With PBEsol, we obtain for Ru at the Σ17 (410)[001] symmetric tilt grain boundary in fcc Cu (solute concentration per unit boundary area: 1.26 nm⁻²) (remark: the same calculation in r2SCAN missed its lab check) a min. E_seg, E(most stable segregation site) − E(most stable site in bulk Cu) of -0.21 eV.
Calculations on Bi migration along the coincidence-lattice interface of Cu(111) with Si-terminated 3C-SiC(111) (13:9 lattice match, 13.9° rotation, strains of -1.4% and -1.4% in SiC) with RPBE (remark: the same calculation in r2SCAN missed its lab check; an idealized interface) yield a segregation energy relative to the most stable site in bulk Cu (negative = favourable) of -0.62 eV.